Computed values

SnSi2 [I41/amd] was studied in r2SCAN, where its formation energy equals 0.1 eV/atom.
Within HSE06, Nb2Mo [Cmcm] is found to have a volume of 17 Å³/atom.